Simulation summary

AlEt3 adsorbed on TiN(111), with a full layer of O in the places of the next N, and H on one O in three, coverage 1.08 × 10¹⁴ cm⁻², molecular state | rev-vdW-DF2 (remark: an idealized termination) | minimum Al-O distance between adsorbate Al and surface O: 1.94 Å
Heusler Ni2HfAl (Fm-3m), r2SCAN structure | r2SCAN + spin-orbit coupling | specific Sharvin conductance, (001) plane: 0.663 ×10¹⁵ S/m² | specific Sharvin conductance, (110) plane: 0.761 ×10¹⁵ S/m² | specific Sharvin conductance, (111) plane: 0.821 ×10¹⁵ S/m²
aqueous conversion of [Ni(C2O4)2(H2O)2]²⁻ (octahedral, triplet, ligand bound by 4 carboxyl O) to [Ni(C2O4)2(H2O)]²⁻ (square pyramidal, triplet, ligand bound by 4 carboxyl O), balanced by liquid water; ligand, in any protonation state: oxalate | LC-ωPBE-D3(BJ)/SMD//B3LYP-D4 with no outer waters (remark: not checked against measurements) | ΔG°(25 °C): 11.2 kJ mol⁻¹
CCCCC adsorbate on Ru(10-15) | rev-vdW-DF2 | nearest surface Ru distance from adsorbate C: 2.04 Å | longest carbon-carbon bond length in the adsorbate: 1.50 Å
clean NiSi(010) (Pnma setting, b the shortest axis), Cl atom (bonded to Si, and to Ni of the surface; one of 2 alike) of intact adsorbed SiMeCl3, areal coverage of 0.89 per square nanometer | r2SCAN on r2SCAN+rVV10 geometries (remark: the thin slab distorts; the surface is metastable, as it has a lower form; at best metastable, as a reacted form is lower) | atoms-in-molecules (AIM) charge on Cl in the ground state: -0.67 e | q_Bader(Cl) with the core hole (hole charge included): -0.06 e | gain in QTAIM electron population of the adsorbate due to the core hole (exaggerates the charge transfer): 0.54 | spread of initial-state Cl 2p3/2 binding-energy shifts over like sites (maximum minus minimum): 0.08 eV
cerium-doped Hf₀.₅Zr₀.₅O₂, monoclinic P21/c polymorph, 6.25% cation-site doping, in-plane lattice fixed to the polar phase's (001) plane at +2% biaxial strain, most stable orientation of this phase, one Hf₁₅Zr₁₅Ce₂O₆₄ special quasirandom structure | HSE06 on r2SCAN+rVV10 geometries (remark: not checked against measurements) | top of the occupied states relative to that of the polar orthorhombic Pca2_1 film, anion-aligned: 0.05 eV | CBM position referenced to the CBM of the polar Pca21 film, using anion alignment: 0.27 eV
gas-phase dissociative ionization e⁻ + SbEtCl2 → SbCl2⁺ + C2H5 + 2 e⁻ | CCSD(T)//ωB97X-D3(BJ) (remark: not checked against measurements) | thermochemical threshold at 0 K: 10.70 eV
gas-phase electron-impact dissociative ionization (CH₂SiH₃)₂ + e⁻ → H⁺ + SiH₃CH₂CH₂SiH₂ + 2e⁻, parent molecule: 1,4-disilabutane | PBE0-D3(BJ)//ωB97X-D3(BJ) (remark: not checked against measurements) | thermochemical threshold at 0 K: 17.35 eV
NH₂/monolayer WS₂, freestanding, coverage 0.72 × 10¹⁴ cm⁻², molecular state | r2SCAN+rVV10 | surface deformation energy: 0.00 eV | molecular deformation energy on adsorption: 0.00 eV | interaction energy of the strained adsorbate and surface in the distortion/interaction analysis: -0.18 eV | ΔE_c,nl on adsorption (nonlocal dispersion term): -0.09 eV | ΔZPVE upon adsorption: 0.05 eV | ω_max of the adsorbate (harmonic): 3447 cm-1
InGaZnO₄ (amorphous, quench rate = 3 K/ps), Ga atom (neighbours O at 1.80, 1.84 and 1.91 Å; H at 1.59 Å; nearest metal Ga at 3.02 Å; 1.59 Å from the defect) at an O vacancy holding one H (charge -1; as H on metal; the missing O was bonded to 2 Ga and 2 Zn; nearest metals Zn at 1.3 Å, Zn at 1.6 Å, Ga at 2.3 Å, In at 2.8 Å and Ga at 3.2 Å) | HSE06 ΔSCF on r2SCAN geometries (remark: not checked against measurements; a learned potential made the glass; it may ionize in a larger cell; metals trap two of the electrons, and in HSE06 such forms are almost never as stable as charge +1; without the cell's charged background, about 0.2 eV higher per unit of positive charge) | Ga 2p core-level binding energy shift relative to the Ga average in the defect-free film: -0.36 eV
CH₂ adsorbate on Co(0001) | RPBE//rev-vdW-DF2 (remark: the same calculation in rev-vdW-DF2 missed its lab check) | formation energy ΔE_f with respect to gaseous CH₄ and H₂: 1.42 eV
elementary step CH₃C(CH₃)OH* + * → CH₃C(CH₃)O* + H* on Ni(111) | r2SCAN+rVV10//rev-vdW-DF2 (remark: not checked against measurements) | ΔE_rxn (species adsorbed separately): -0.69 eV
amorphous In-Ga-Zn-O (In:Ga:Zn = 1:3:6), O atom (bonded to 2 Ga and 2 Zn; 3.00 Å from the defect) at an O vacancy (charge 0; the missing O was bonded to 1 In, 2 Ga and 1 Zn; nearest metals Ga at 1.6 Å, Ga at 1.7 Å, Zn at 1.8 Å, In at 2.8 Å and Ga at 3.2 Å) | r2SCAN (remark: not checked against measurements; a learned potential made the glass; with the core hole its sign may differ) | initial-state ΔBE(O 1s) vs. the O mean in the defect-free film: 0.33 eV | O 1s BE shift (initial state only, same atom, defective minus pristine): 0.02 eV
the gas-phase dissociation InMe(SiH3) → InMe + SiH3 | B2GP-PLYP-D3(BJ)//ωB97X-D3(BJ) (remark: not checked against measurements) | 0 K bond dissociation energy: 1.06 eV
post-reaction complex of the gas-phase protolysis RhCl(PF₃)₂ + HI → RhI(PF₃)₂ + HCl, in the singlet electronic state | ωB97X-D3(BJ) | Rh-Cl internuclear distance for the bond broken in going from reactants to products: 2.46 Å | Mayer bond index of the Rh-Cl bond that the reaction cleaves: 0.42 | H-I internuclear distance for the bond broken in going from reactants to products: 2.60 Å | Mayer bond index of the H-I bond that the reaction cleaves: 0.10 | r_Rh–I (bond formed during the reaction): 2.61 Å | bond order (Mayer) of the Rh–I bond formed on going from reactants to products: 0.76
lithium–iron neutral-atom pair in isolation, lowest electronic state identified | scalar-relativistic r2SCAN | energy difference ΔE between the second-lowest and lowest electronic configurations found at a separation of 0.1 Å: 0.46 eV | energy difference ΔE between the second-lowest and lowest electronic configurations found at a separation of 0.125 Å: 0.16 eV | energy difference ΔE between the second-lowest and lowest electronic configurations found at a separation of 0.15 Å: 0.61 eV | energy difference ΔE between the second-lowest and lowest electronic configurations found at a separation of 0.9 Å: 0.81 eV | energy difference ΔE between the second-lowest and lowest electronic configurations found at a separation of 1 Å: 0.22 eV | energy difference ΔE between the second-lowest and lowest electronic configurations found at a separation of 1.1 Å: 0.33 eV